| compound | space group | case | theory | remark | Y–P distance for the 3 nearest P atoms among the neighbors of Y and of its initial site [angstrom] | Y–P bond-stretching force constant k (3 closest P among the neighbours of Y and of its original site) [eV/Å²] | Y–B distance for the 3 nearest B atoms among the neighbors of Y and of its initial site [angstrom] | Y–B bond-stretching force constant k (3 closest B among the neighbours of Y and of its original site) [eV/Å²] | Y–P distance (4th nearest P among the neighbors of Y and of its original site) [angstrom] | longitudinal spring constant between yttrium and its 4th nearest phosphorus atom among the neighbors of its relaxed and initial positions [eV/Å²] |
|---|---|---|---|---|---|---|---|---|---|---|
| zinc-blende BP | No. 216 | substitutional Y on the B site, neutral, Y relaxed off-center | HSE06 | from a small supercell, whose images affect the defect strongly | 2.40 | 15.7 | 2.61 | 3.1 | 2.76 | 5.6 |